{"compound": "Ge(111) with top-site H termination (one H per top Ge atom) and 7.2 Cl per nm² substituted for H", "system": "removal of one surface atom as GeCl4(g), 1.25 nm² cell", "method": "RPBE//r²SCAN+rVV10", "remark": "not checked against measurements; an upper bound", "lowest removal energy found among the sites, with any ligands supplied by the surface [eV]": 2.55}